Simulation summary

r²SCAN ΔSCF on r²SCAN+rVV10 geometries gives a surface Ru atom (bonded to 9 Ru, and to F of the adsorbate; 1.2 Å below the adsorbate-free surface's top heavy atom) beside intact adsorbed CH2F2 on O(2×2)/Ru(0001) surface with hcp-site O at 1/4 ML coverage (coverage = 0.99/nm2) (remark: its lab check passed, but had no case like this) a Ru 3d5/2 core-level binding energy relative to E_F (calibrated against one experimental peak) of 279.60 eV, a Ru 3d5/2 chemical shift referenced to the substrate's own Ru 3d5/2 line of -0.40 eV, a Ru 3d5/2 CLS in the initial-state approximation, relative to the substrate peak of -0.35 eV and a final-state contribution to the Ru 3d5/2 core-level shift relative to the substrate peak of -0.05 eV.